Simulation summary

According to rev-vdW-DF2, Sn₃Cl₂Br₄ [P3̄m1, trigonal] has an onset of strong absorption (10 per μm) of 3.025 eV, a reflectance at 589 nm of 21.46 %, a refractive index at 589 nm of 2.726, an extinction coefficient at 589 nm of 0.018, a refractive index at 193 nm of 0.776 and an extinction coefficient at 193 nm of 1.875.
According to r2SCAN, Y₂ScAlO₆ [R3̄, rhombohedral] has an onset of strong absorption (10 per μm) of 5.769 eV, a reflectance at 589 nm of 12.20 %, a refractive index at 589 nm of 2.073, an extinction coefficient at 589 nm of 0.000, a refractive index at 193 nm of 2.733 and an extinction coefficient at 193 nm of 0.892.
According to r2SCAN, ordered Mg₀.₅Cd₀.₅Se [Amm2, orthorhombic] has an onset of strong absorption (10 per μm) of 3.252 eV, a reflectance at 589 nm of 19.51 %, a refractive index at 589 nm of 2.575, an extinction coefficient at 589 nm of 0.122, a refractive index at 193 nm of 2.264 and an extinction coefficient at 193 nm of 1.443.
At the r2SCAN+D3(BJ) level, TiSHCl [R3m, rhombohedral] shows an onset of strong absorption (10 per μm) of 1.702 eV, a reflectance at 589 nm of 27.03 %, a refractive index at 589 nm of 3.086, an extinction coefficient at 589 nm of 0.469, a refractive index at 193 nm of 1.557 and an extinction coefficient at 193 nm of 1.540.
In the lab, unstrained SnS (orthorhombic) shows a refractive index of 3.6 (single crystal, infrared, extrapolated to zero wavelength, excluding lattice and free-carrier parts, infrared reflection). At the LDA level, β-SnS [Cmcm, orthorhombic] (uniaxially strained by -0.8% along [010]) shows an onset of strong absorption (10 per μm) of 1.226 eV, a reflectance at 589 nm of 56.85 %, a refractive index at 589 nm of 5.302, an extinction coefficient at 589 nm of 3.071, a refractive index at 193 nm of 1.041 and an extinction coefficient at 193 nm of 2.047.
According to PBEsol, β-CsSnBr₃ (lattice fixed to that of CsPbBr₃) has an onset of strong absorption (10 per μm) of 1.951 eV, a reflectance at 589 nm of 25.46 %, a refractive index at 589 nm of 2.859, an extinction coefficient at 589 nm of 0.671, a refractive index at 193 nm of 1.779 and an extinction coefficient at 193 nm of 0.709.
At the r2SCAN+D4 level, Al₂SeSCl₂ [Pm, monoclinic] (under uniaxial strain of +2.4% in the [010] direction, other dimensions fixed) shows an onset of strong absorption (10 per μm) of 4.846 eV, a reflectance at 589 nm of 11.95 %, a refractive index at 589 nm of 2.057, an extinction coefficient at 589 nm of 0.000, a refractive index at 193 nm of 2.514 and an extinction coefficient at 193 nm of 1.613.
According to PBEsol, ordered MgTiIrIn₀.₅Al₀.₅ [P4̄m2, tetragonal] (-1% (001) biaxial strain) has an onset of strong absorption (10 per μm) of 1.347 eV, a reflectance at 589 nm of 61.52 %, a refractive index at 589 nm of 4.800, an extinction coefficient at 589 nm of 4.033, a refractive index at 193 nm of 1.810 and an extinction coefficient at 193 nm of 2.353.